Computed values

According to r2SCAN, monoclinic B2O3 (P21/m, No. 11) has a calculated VBM–CBM gap of 8.2 eV. As measured, B2O3 (phase not stated) has a band gap of 9.0 eV. At the HSE06 level, tetragonal ZrOSe (P4/nmm, No. 129) shows a calculated VBM–CBM gap of 1.3 eV. At the r2SCAN level, trigonal Mg2Ti3 (P-3m1, No. 164) shows a calculated VBM–CBM gap of 0.0 eV. At the r2SCAN+U level, monoclinic ZnCo4Fe6GeO16 (Cm, No. 8) shows a calculated VBM–CBM gap of 1.1 eV. At the r2SCANh level, cubic Ca2RuH6 (Fm-3m, No. 225) shows a calculated VBM–CBM gap of 3.7 eV. According to r2SCAN, tetragonal CaSO4 (I41/a, No. 88) has a calculated VBM–CBM gap of 6.8 eV. According to HSE06, orthorhombic ScOBr (Pmmn, No. 59) has a calculated VBM–CBM gap of 4.8 eV. According to PBEsol, V4Mo7ReN16 (Pmm2) has a calculated VBM–CBM gap of 0.0 eV.